Calculated properties

crystal & symmetry & case & functional & remark & result \\
\hline
gaseous BCl(NMe3) & - & name: chloro(trimethylamine)boron & binary-encounter-Bethe (BEB) theory on Hartree-Fock orbitals with an ωB97M-V threshold & not checked against measurements & total ionisation cross section σ_ion for 50 eV electrons 15.1 Å²; total ionisation cross section σ_ion for 70 eV electrons 15.9 Å²; total ionisation cross section σ_ion for 100 eV electrons 15.3 Å²; total ionisation cross section σ_ion for 200 eV electrons 12.0 Å²; total ionisation cross section σ_ion for 500 eV electrons 6.95 Å²; total ionisation cross section σ_ion for 1000 eV electrons 4.19 Å² \\
the gas-phase dissociative electron attachment e⁻ + GeS2 → GeS + S⁻ & - & - & CCSD(T)//ωB97X-D3(BJ) & not checked against measurements & thermochemical threshold at 0 K 0.59 eV \\
acetylacetonate adsorbed on Ru(10-11) & - & 1.59 nm² cell, acac: acetylacetonate & RPBE//rev-vdW-DF2 & not checked against measurements; a forced packing, past saturation & ΔE_f per adsorbate at θ = 4.4 nm⁻² (ref. CH4(g), H2O(g), H2(g)) 7.45 eV \\
Si0.5Ge0.5(100)-(2×1) slab whose dimer atoms each carry one H & - & reaction Si-H* + TiCl4 → Si-TiCl3* + HCl (ligand exchange on a hydrogen-ended surface), surface supercell of 1.22 nm² & HSE06-D3(BJ)//r²SCAN+rVV10 with a ωB97M-V cluster correction & not checked against measurements; one random arrangement of the alloy & surface reaction barrier from the adsorbed reactant, E_act 1.66 eV; apparent activation energy (TS relative to the separated reactants) 1.09 eV; ΔE‡_rev (adsorbed products) 0.50 eV; overall energy barrier including desorption (largest rise from any state to a later one) 1.66 eV \\
gas-phase dissociative ionization e⁻ + Ir(allyl)(CO)3 → Ir(CO)3 + allyl⁺ + 2 e⁻ & - & - & PBE0-D3(BJ)//ωB97X-D3(BJ) & not checked against measurements & thermochemical threshold at 0 K 10.98 eV \\
w-AlN:Sc with Sc at 33.3% of cation sites & - & (0001)-oriented film at 0% epitaxial strain, biaxial, one Al32Sc16N48 special quasirandom structure, uniform switching through the hexagonal layered (h-BN-type) phase & r²SCAN+rVV10 & this method missed its lab check; real films switch at far lower fields & intrinsic switching field from the maximum slope of the energy path, forward 22.5 MV/cm; E_c,int from the path's maximum slope, backward direction 22.4 MV/cm \\
polar orthorhombic (Pca21) HfO2 with Ba on 6.25% of the cation sites and compensating vacancies on 3.12% of the O sites & - & (001) film at +2% biaxial strain, one quasi-random Hf30Ba2O62 cell, single domain, axis 1 the long one and 3 along the polarization as counted from fluorite & LDA & not checked against measurements & piezoelectric coefficient e33 -2.10 C/m2; piezoelectric coefficient e31 -2.30 C/m2; piezoelectric coefficient e32 -2.03 C/m2; piezoelectric coefficient e15 -0.58 C/m2; piezoelectric coefficient e24 0.32 C/m2 \\
the gas-phase dissociative electron attachment e⁻ + WF5(OSiMe3) → WF4(OSiMe3)⁻ + F & - & - & r²SCAN-D4//ωB97X-D3(BJ) & not checked against measurements; a ground state's spin is unsure & thermochemical threshold at 0 K 3.97 eV \\
substitutional B on the Si site at the Si-terminated CoSi2(111)/β-Si3N4(0001) coincidence interface & - & one solute per 0.49 nm² of interface, lattice-matched at 4:1 surface cells with a 0° twist, mismatch strain of -1.2% and -1.2% taken up by Si3N4 & RPBE & the same calculation in r2SCAN missed its lab check; an idealized interface, with no sites tried inside the Si3N4; the fracture surfaces are metastable & Rice-Wang change in cleavage work per impurity atom (negative when embrittling), impurity left on the CoSi2 side of the cleaved interface 0.38 eV \\
dissociative attachment of a free electron to C2H5Cl (gas phase, products C2H5⁻ and Cl) & - & parent molecule: chloroethane & r²SCAN-D4//ωB97X-D3(BJ) & not checked against measurements & thermochemical threshold at 0 K 3.85 eV \\
Pd2Si & #189 & hydrogen trapped by the silicon vacancy, symmetry-distinct Si site of lowest energy, H–Pd coordination number 3, vacancy creation included, H2 gas and elemental Si as reservoirs & r²SCAN & not checked against measurements & solution energy without ZPE correction 2.26 eV; solution energy E_sol including zero-point energy 2.27 eV \\
(0001) face of bare cobalt & - & ordered monolayer of the sulfonic acid C8H18O3S (R-SO3H → RSO3* + ½ H2, R = octyl), molecular coverage 4.76 nm⁻², 1 per periodic cell & r²SCAN+rVV10 on rev-vdW-DF2 geometries & not checked against measurements; uncertain by about 0.2 μB & change in the ferromagnetic slab's spin magnetic moment on monolayer formation 0.3 μB per molecule \\
amorphous InGaZnO4 of low density (4.75 g/cm³) & - & Ga atom (bonded to 4 O; 3.20 Å from the defect) at an O vacancy holding one H (charge -1; as H on metal; the missing O was bonded to 1 In, 1 Ga and 1 Zn; nearest metals Zn at 1.6 Å, Ga at 2.0 Å, In at 2.5 Å, Ga at 3.2 Å and Zn at 3.7 Å) & LAK on r²SCAN geometries & such values missed their lab check; a learned potential made the glass; metals trap two of the electrons, and in HSE06 such forms are almost never as stable as charge +1 & ⁷¹Ga quadrupolar coupling constant C_Q 14.5 MHz \\
clean bixbyite In2O3(111) & - & ligand transfer O* + Htfac → O-H* + tfac* (tfac = trifluoroacetylacetonate), which hands tfac to a top In atom (originally bonded to 5 O), cell area 1.78 nm² & RPBE//r²SCAN+rVV10 & not checked against measurements & adsorption energy of the reactant in the initial state, negative when bound 0.39 eV; reaction energy from the separated reactants to the product 0.19 eV; reaction energy (from the separated reactants to the product, in the surface's lowest form found) -0.10 eV \\
the gas-phase dissociation SnCl3(OH) → SnCl3 + OH & - & - & B2GP-PLYP-D3(BJ)//ωB97X-D3(BJ) & not checked against measurements & BDE at 0 K 3.57 eV \\
gas-phase dissociative electron attachment e⁻ + RhCp(N2) → Rh(N2) + Cp⁻ & - & - & B2GP-PLYP-D3(BJ)//ωB97X-D3(BJ) & not checked against measurements; a ground state's spin is unsure & thermochemical threshold at 0 K 1.33 eV \\
gas-phase reaction Ni(CO)3(NCMe) → Ni(CO)2(NCMe) + CO & - & NCMe: acetonitrile & PBE0-D3(BJ) & this method missed its lab check & enthalpy of bond dissociation at 298 K 103.0 kJ/mol; ΔrS(298 K, 1 bar) 161 J/(mol K) \\
HN(CH3)2 adsorbed on Si-terminated ZrSi2(021) (axes c < a < b) & - & - & detailed balance with unit sticking on optB88-vdW//rev-vdW-DF2 & the same calculation in rev-vdW-DF2 missed its lab check on binding energies & log10 k_des(200 °C) in s⁻¹ 6.8; log10 k_des(300 °C) in s⁻¹ 8.6; log10 k_des(400 °C) in s⁻¹ 9.7 \\
NiSi & Pnma & Sn migration by the vacancy mechanism, on Si's site, paired with a vacancy of Si, axes b < a < c & PBEsol on r²SCAN geometries & not checked against measurements & binding energy of the solute–vacancy pair (positive values mean binding) 0.34 eV \\
non-crystalline HfO2 with 6.7 surface OH groups per square nanometer & - & reaction PhPO3H2 → C6H6O3P* + H* (by O-H scission; PhPO3H2 = phenylphosphonic acid), 1.19 nm² supercell, gas pressure 10 Pa & transition-state theory on r²SCAN+rVV10 & this method missed its lab check on sticking probabilities; no saddle was found; one patch of a glass that a learned potential made & log10(forward TOF / s⁻¹) at 250 °C, without the back reaction 4.3 \\
native oxide of tungsten, modeled as amorphous WO3 with 4.1 OH per nm² & - & reaction MoCl5 → MoCl4* + Cl*, supercell area of 1.46 nm² & optB88-vdW//r²SCAN+rVV10 & not checked against measurements; one patch of a glass that a learned potential made & E(adsorbed products) − E(separated reactants) -1.10 eV \\
gaseous CuOCl & - & - & PBE0-D3(BJ)//ωB97X-D3(BJ) & the singlet is spin-contaminated, so the true gap may be twice this & E_S − E_T 36.9 kJ/mol \\
an extra H atom in amorphous Ti37Al27C36 & - & in one cell, at the highest saddle of the easiest endless path, with nearby atoms Al 1.78, Ti 1.89, Ti 2.19 Å away, without zero-point energy & RPBE on rescaled r²SCAN geometries & not checked against measurements; for H in metallic glasses such barriers are mostly above the measured ones; a learned potential made the glass & permeability activation energy E_Φ per atom referenced to H2(g) 0.70 eV; activation barrier for diffusion 0.79 eV \\
gas-phase reaction SiMe3Et → SiHMe3 + C2H4 & - & - & transition-state theory on ωB97M(2)//PBE0-D3(BJ) & not checked against measurements & log10 of the high-pressure-limit unimolecular rate constant k∞ in s⁻¹ at 200 °C -29.9; log10 of the high-pressure-limit unimolecular rate constant k∞ in s⁻¹ at 300 °C -22.4; log10 of the high-pressure-limit unimolecular rate constant k∞ in s⁻¹ at 400 °C -17.1 \\